Simulation summary

HSE06 gives N substituting for P (site 2 of 5) in Ga5AlP5Sb in Pmm2 (1 in 20) a calculated widest gap near the Fermi level of 1.040 eV and a calculated gap between filled and empty levels of 1.040 eV.

HSE06 gives a neutral Al vacancy (site 5 of 5) in Al5As4Sb in Cm (50-atom cell) (remark: doubtful) a calculated widest gap near the Fermi level of 1.074 eV, a net spin moment of the cell of 0.500 μB and a largest spin moment on one atom of 0.297 μB.

PBEsol gives a V_{Ga}^0 center (next to 3 As and 1 P) in Ga3Al4P6As in R3m (cell size N_atoms = 56) (remark: doubtful: the moment doesn't fit the electron count, so bands are partly filled on this k-mesh) a calculated widest gap near the Fermi level of 0.576 eV and a calculated gap between filled and empty levels of 0.000 eV.

HSE06 predicts that a Hg_{Mg}^0 center in ordered Mg0.25Cd0.5Hg0.25Te in I-42m (cell size N_atoms = 40) has a calculated widest gap near the Fermi level of 1.332 eV and a calculated gap between filled and empty levels of 1.332 eV.